{"formula": "GeHf2O6", "sg": "C222", "xc": "r²SCAN", "remark": "doubtful", "orientationally averaged effective hole mass (harmonic average) [m_0]": 2.857}
{"formula": "GeF2", "sg": "P212121", "xc": "rev-vdW-DF2", "orientationally averaged effective hole mass (harmonic average) [m_0]": 2.463}